compound; space group; case; method; result
RuBiCaO6 (0001) surface; P-31c, #163; outermost layer a half layer of Ca, subsurface 3 O; r2SCAN; "occupied surface-state energy referenced to the valence band top 0.43 eV; mean tensile surface stress (τ11 + τ22)/2 -2.5 N/m"
SnCoO3 (11-20) surface; R3c, #161; outermost layer O, subsurface O and O; r²SCAN+U; "occupied surface-state energy referenced to the valence band top 0.55 eV; E_CBM − ESS (lowest unoccupied surface state) 0.11 eV; mean tensile surface stress (τ11 + τ22)/2 1.5 N/m"